crystal	space group	theory	magnetic moment [μB/atom]
Mn3FePt12	P4/mmm, #123	DFT-r2SCAN	1.17
C4H6Cl2CuN2O2	Pc	r²SCAN+rVV10	0.06
Sc4Hf3Zr	C2/m, #12	DFT-r2SCAN	0.15
EuCo3O6	C2/m	r²SCAN+U	0.60
Fe3GeN	Cmcm, #63	DFT-r2SCAN	0.00
Th2Ni17-type Gd2Zn17	-	DFT-r2SCAN	0.01
Ce2Np2N7	Fd-3m, #227	DFT-r2SCAN	0.09
Na4PuSb3Te8	R-3m, #166	r²SCAN+rVV10	0.00